DFT results

We ran DD-r²SCAN on a F_N-F_N pair in alpha-gallium(III) nitride (in its lowest form at each charge) (remark: not checked against measurements) and found that its algebraically smallest eigenvalue of Pij, the elastic dipole tensor, in the 0 charge state (positive if the crystal expands) is 1.1 eV, its middle principal value of the elastic dipole tensor Pij at q = 0 (positive = expands the crystal) is 13.1 eV and its maximum eigenvalue of the elastic dipole tensor Pij for q = 0 (positive = expansive) is 20.4 eV.